First-principles data

* MgZn5S6 (C222): mBJ hole effective mass (harmonic mean over directions) 0.604 m_e, median of the energy distribution of optical transitions 7.865 eV
* Ca<sub>4</sub>GeSe<sub>6</sub>Sn (C2/m, No. 12): PBEsol (remark: doubtful) hole effective mass (harmonic mean over directions) 0.345 m_e
* C<sub>18</sub>H<sub>16</sub>S<sub>2</sub> (P2<sub>1</sub>/c, No. 14): SCC-DFTB+LJ (tight binding) (remark: doubtful) hole effective mass (harmonic mean over directions) 5.536 m_e
* LaSH (P-6m2), at 12 GPa: PBEsol+D3(BJ) hole effective mass (harmonic mean over directions) 0.359 m_e
* Hf2ZrNi4Sb4 (I-42m): r2SCAN (remark: doubtful) hole effective mass (harmonic mean over directions) 0.591 m_e
* Cl<sub>3</sub>F<sub>3</sub>SiSn (C2/m, No. 12): rVV10 (remark: doubtful) hole effective mass (harmonic mean over directions) 3.310 m_e
* MoS3 (Pnma), -1.2% biaxial strain in the (001) plane: r2SCAN+rVV10 hole effective mass (harmonic mean over directions) 1.072 m_e, total energy per atom referenced to zero strain 1.551 meV per atom, mean in-plane normal stress in the tension-positive convention -0.745 GPa
* C<sub>17</sub>H<sub>22</sub>B<sub>10</sub> (P-1, No. 2): PBEsol+D3(BJ) (remark: doubtful) hole effective mass (harmonic mean over directions) 5.389 m_e
* Cd<sub>2</sub>Pb<sub>3</sub>S<sub>2</sub>Te<sub>3</sub> (Cm, No. 8): r2SCAN hole effective mass (harmonic mean over directions) 0.301 m_e
* BaGe3O4 (P-62c), +2.4% biaxial strain in the (10-10) plane: PBEsol hole effective mass (harmonic mean over directions) 0.855 m_e, total energy per atom referenced to zero strain 5.294 meV per atom, mean in-plane normal stress in the tension-positive convention 2.149 GPa
* AgBa<sub>2</sub>F<sub>2</sub>LiTe<sub>2</sub> (P-4m2, No. 115): PBEsol hole effective mass (harmonic mean over directions) 0.486 m_e, Hill shear modulus 22.57 GPa, VRH Young's modulus 57.94 GPa, elastic stiffness coefficient c<sub>11</sub> 86.24 GPa, elastic stiffness coefficient c<sub>12</sub> 24.80 GPa
* α-zinc pyrovanadate, keeping the Ni<sub>2</sub>V<sub>2</sub>O<sub>7</sub> lattice: PBEsol hole effective mass (harmonic mean over directions) 1.777 m_e
* Ba2UAu2S5 (C2/m): r2SCAN (remark: doubtful: the cell isn't fully relaxed) hole effective mass (harmonic mean over directions) 0.843 m_e, largest on-site spin moment 1.970 μB
* calcium niobium selenide (CaNb<sub>2</sub>Se<sub>6</sub>) (C2/m, No. 12): r2SCAN hole effective mass (harmonic mean over directions) 0.460 m_e, Hill shear modulus 16.54 GPa, VRH Young's modulus 43.48 GPa, ν<sub>H</sub> 0.314, longitudinal wave velocity of the polycrystalline aggregate 3.649 km/s
* Li7VO6 (R3): mBJ hole effective mass (harmonic mean over directions) 1.423 m_e
* Al<sub>5</sub>As<sub>4</sub>Bi (I-4, No. 82): HLE16 hole effective mass (harmonic mean over directions) 0.254 m_e
* AsInSSe2 (P3m1, No. 156): rev-vdW-DF2 (remark: doubtful) hole effective mass (harmonic mean over directions) 0.581 m_e
* C6H6S6 (P21/c): vdW-DF-cx (remark: doubtful) hole effective mass (harmonic mean over directions) 3.740 m_e
* zinc monosulfide (P3m1, No. 156): PBEsol hole effective mass (harmonic mean over directions) 0.376 m_e; vs measured: ZnS (phase not stated): hole mass 0.58 m_e
* silver chromium thiophosphate (P2/c, No. 13), uniaxial [001] strain of +2.4%: r2SCAN+rVV10 (remark: not the ground state; doubtful) hole effective mass (harmonic mean over directions) 0.965 m_e
* CdCsFeH<sub>6</sub>Rb (P3m1, No. 156), keeping the CsRbMgFeH<sub>6</sub> lattice: N12-SX (remark: doubtful) hole effective mass (harmonic mean over directions) 7.490 m_e
* stannite-type CuMn2InSe4 (I-42m), +1% uniaxial strain along [110]: r2SCAN+rVV10 hole effective mass (harmonic mean over directions) 0.727 m_e, largest on-site spin moment 4.334 μB, total energy per atom referenced to zero strain 0.387 meV per atom, uniaxial tensile stress (negative in compression) 0.509 GPa
* CsNa2VO4 (I-42m): r2SCAN (remark: doubtful) hole effective mass (harmonic mean over directions) 2.195 m_e
* Ba3MoO6 (C2/m): PBEsol hole effective mass (harmonic mean over directions) 1.798 m_e